We ran PET-MAD-S 1.6 (machine-learned potential) on LaPtGe$_3$ (P2/m, No. 10) and found that its minimum optical phonon frequency ω$_{min}$ at the Γ point (imaginary modes negative) is -44.56 1/cm.

We ran r2SCAN meta-GGA on FeIr$_2$Ni$_8$ (C2/m, No. 12) (remark: doubtful) and found that its minimum optical phonon frequency ω$_{min}$ at the Γ point (imaginary modes negative) is 121.1 1/cm.

When Li$_2$HgHF$_6$ (C2/m, No. 12) is calculated with PET-MAD-S 1.6 (machine-learned potential), the minimum optical phonon frequency ω$_{min}$ at the Γ point (imaginary modes negative) is 112.2 1/cm.

We ran DFT (PBEsol) on CaPdCuGa (R3m, No. 160) and found that its minimum optical phonon frequency ω$_{min}$ at the Γ point (imaginary modes negative) is 82.96 1/cm.

When MgCo$_4$Sn$_6$ (I$\bar{4}$2m, No. 121) is calculated with SevenNet-l3i5 (machine-learned potential), the minimum optical phonon frequency ω$_{min}$ at the Γ point (imaginary modes negative) is 46.41 1/cm.

We ran PET-OMat-S+D3(BJ) (machine-learned potential) on Zn$_5$Se$_3$Te$_2$ (R3m, No. 160) and found that its minimum optical phonon frequency ω$_{min}$ at the Γ point (imaginary modes negative) is 30.20 1/cm.

We ran Stillinger-Weber (force field) on Hg$_2$Zn$_3$Te$_5$ (R3m, No. 160) and found that its minimum optical phonon frequency ω$_{min}$ at the Γ point (imaginary modes negative) is 23.59 1/cm.

We ran PET-OMat-S (machine-learned potential) on BaAu2InSn (I-4m2) and found that its minimum optical phonon frequency ω$_{min}$ at the Γ point (imaginary modes negative) is 41.78 1/cm.